Simulation summary

formula & symmetry & case & functional & remark & result \\
\hline
SiHI3 adsorbed on Ni/Si-terminated NiSi(111) & - & - & rev-vdW-DF2 & this method missed its lab check & E$_{ads}$ (negative if bound) -0.80 eV; formation energy relative to HI(g), SiH$_4$(g) and H$_2$(g) -2.82 eV \\
P at a (11-21)[1-100] STGB in hcp Ru & - & solute in place of Ru, solute density per area 4.77 nm⁻² & LAK + Landauer transport & the same calculation in r2SCAN missed its lab check on pure metals' clean boundaries; the solute changed the boundary's structure; may not be converged & solute-induced increase in specific grain boundary resistance 0.413 fΩ m²; specific resistance 0.811 fΩ m²; average probability of electron reflection 56.0 %; conductance per area from the Landauer formula 0.6914 ×10¹⁵ S/m² \\
fluorinated (-111) surface of monoclinic HfO$_2$ with 18.3 F atoms per nm² & - & ligand transfer F* + BBr3 → Br* + BFBr2, which hands Br to a top Hf atom (originally bonded to 5 F and 3 O), surface area of 1.31 nm² per cell & RPBE//r2SCAN+rVV10 & not checked against measurements; a surface atom is also pulled from its site; the product has a lower form; the starting site has a lower form; the surface is metastable, as it has a lower form & reaction energy from the separated reactants to the separated products -0.99 eV; desorption energy (E$_{des}$) of the gas-phase product -0.74 eV \\
rearrangement of Ti(NH$_2$)F$_2$* into Ti(HF)(NH)F* on the N/Ti termination of TiN(100) & - & - & r2SCAN+rVV10//rev-vdW-DF2 & the same calculation in rev-vdW-DF2 missed its lab check; only an estimate, as no saddle converged & activation barrier relative to the adsorbed reactant 2.44 eV \\
SrPd5 & P6/mmm & - & PBEsol + Boltzmann transport & the same calculation in r2SCAN missed its lab check & a-axis phonon-limited resistivity at 673 K 46.3 μΩ-cm; ρ$_c$(673 K), phonon-limited 35.9 μΩ-cm; direction-averaged phonon-limited resistivity at 673 K 42.2 μΩ-cm \\
an isolated pair of neutral Cs and Re atoms & - & lowest electronic state found, the interaction energy over the bare nuclei's repulsion & scalar-relativistic r2SCAN & not checked against measurements & φ(r = 0.9 Å) 0.00773; φ(r = 1 Å) 0.00547; φ(r = 1.1 Å) 0.00389 \\
α-quartz SiO2 & P3221 & B on Si's site next to P on Si's site, charge +1, spin 1/2, about C1 symmetry & PBEsol on HSE06 geometries & - & spin population summed over all B atoms -0.01 electrons; spin population summed over all O atoms 1.01 electrons; spin population summed over all P atoms 0.00 electrons; spin population summed over all Si atoms 0.00 electrons \\
non-crystalline In–Ga–Zn oxide with [In]:[Ga]:[Zn] = 10:1:1 & - & O atom (bonded to 2 In and 1 Ga; 2.76 Å from the defect) at an O vacancy holding two H (charge +2; as one H on metal and a hydroxyl; the missing O was bonded to 3 In; nearest metals In at 1.8 Å, In at 2.3 Å, In at 2.3 Å, In at 3.2 Å and In at 3.6 Å) & r²SCAN & not checked against measurements; a learned potential made the glass; without the cell's charged background, about 0.2 eV higher per unit of positive charge; with the core hole its sign may differ & O 1s binding energy shift in the initial-state approximation, relative to the O mean in the pristine film 0.92 eV; O 1s BE shift (initial state only, same atom, defective minus pristine) 0.07 eV \\
clean Si(001)-(2×1) surface & - & band of the antisymmetric C-H stretch of CH3 bonded to Si (2 modes per cell) at the reacting site after the step SiH3CH3(g) → SiH2CH3* + H* (at the two atoms of one dimer (bare Si and bare Ge)), in-plane cell area of 2.4 nm² & r2SCAN+rVV10 & the product may have lower forms & harmonic wavenumber of the lowest mode in the band 3094 cm⁻¹; harmonic wavenumber of the highest mode in the band 3103 cm⁻¹ \\
gas-phase oxidative addition Ru(Me-amd)2(CO) + H2 → RuH2(Me-amd)2(CO) & - & Me-amd: N,N'-dimethylacetamidinate & PW6B95-D3(BJ) on a saddle from the learned potential OrbMol-v2 & not checked against measurements; DFT didn't confirm this saddle & E$_{el}$(TS) − E$_{el}$(separated reactants) for singlet step 2 of 2 75.9 kJ mol⁻¹ \\
gaseous ReO(NH2) & - & name: amidooxorhenium & ωB97M-V//ωB97X-D3(BJ) & a ground state's spin is unsure & Re 5d character of the excess-electron orbital in the relaxed anion 97 %; RMS orbital radius of the additional electron in the relaxed negative ion 1.3 angstrom \\
Cu & Fm-3m & Cl_Cu at the (111) intrinsic stacking fault & RPBE on r2SCAN geometries & not checked against measurements & E$_{seg}$ at the site nearest the fault plane, negative for binding -0.103 eV \\